Calculated properties

rhombohedral Tl2Hf(BO3)2 [R-3m, No. 166] by r²SCAN => electronic part of the relative permittivity at the r²SCAN level 4.14
hexagonal Na2LiAs (sodium lithium arsenide) [P6_3/mmc, No. 194] by r²SCAN => electronic part of the relative permittivity at the r²SCAN level 6.49
baddeleyite-type NbON [P21/c] by r²SCAN => electronic part of the relative permittivity at the r²SCAN level 9.40
Ca2AsI [R-3m] by r²SCAN => electronic part of the relative permittivity at the r²SCAN level 5.66
monoclinic Mg2ZnN2 (magnesium zinc nitride) [C2/c, No. 15] by r²SCAN => electronic part of the relative permittivity at the r²SCAN level 6.11
rhombohedral NaBC [R3m, No. 160] by r²SCAN => electronic part of the relative permittivity at the r²SCAN level 8.60
rhombohedral KLaSe2 (potassium lanthanum selenide) [R-3m, No. 166] by r²SCAN => electronic part of the relative permittivity at the r²SCAN level 4.84
orthorhombic BaLu2ZnO5 (barium lutetium zinc oxide) [Pnma, No. 62] by r²SCAN => electronic part of the relative permittivity at the r²SCAN level 4.27
triclinic BiCuW2O8 (bismuth copper tungsten oxide) [P-1, No. 2] by r²SCAN => electronic part of the relative permittivity at the r²SCAN level 5.72
cubic Ca3AsCl3 [Pm-3m, No. 221] by r²SCAN => electronic part of the relative permittivity at the r²SCAN level 4.12
HfSiO4 [I41/amd] by r²SCAN => electronic part of the relative permittivity at the r²SCAN level 3.69; vs experimental value: HfSiO4 (phase not stated): electronic permittivity = 3.8
monoclinic Na2PbI4 (sodium lead iodide) [C2/m, No. 12] by r²SCAN => electronic part of the relative permittivity at the r²SCAN level 4.27
La2BrCl2 [C2/m] by r²SCAN => electronic part of the relative permittivity at the r²SCAN level 8.37
orthorhombic Pb2CdF6 (lead cadmium fluoride) [Immm, No. 71] by r²SCAN => electronic part of the relative permittivity at the r²SCAN level 3.05
tetragonal KCuO (potassium copper oxide) [I4/mmm, No. 139] by r²SCAN => electronic part of the relative permittivity at the r²SCAN level 3.67
RbAl(SeO4)2 [C2/m] by r²SCAN => electronic part of the relative permittivity at the r²SCAN level 2.41
tetragonal GeS2 [I-42d, No. 122] by r²SCAN => electronic part of the relative permittivity at the r²SCAN level 5.32
tetragonal Ca2SiP4 [I-42d, No. 122] by r²SCAN => electronic part of the relative permittivity at the r²SCAN level 8.89
hexagonal RbLiBeF4 (rubidium lithium beryllium fluoride) [P6_3, No. 173] by r²SCAN => electronic part of the relative permittivity at the r²SCAN level 1.84
triclinic SrBeGe2S6 [P1, No. 1] by r²SCAN => electronic part of the relative permittivity at the r²SCAN level 5.42
NaLi3TeO5 [P-1] by r²SCAN => electronic part of the relative permittivity at the r²SCAN level 3.06
CsCu3S2 [P-3m1] by r²SCAN => electronic part of the relative permittivity at the r²SCAN level 5.01
orthorhombic TiGe2O6 [Pnnm, No. 58] by r²SCAN => electronic part of the relative permittivity at the r²SCAN level 4.93
cubic Ba2PbHfO6 (barium lead hafnium oxide) [Fm-3m, No. 225] by r²SCAN => electronic part of the relative permittivity at the r²SCAN level 4.64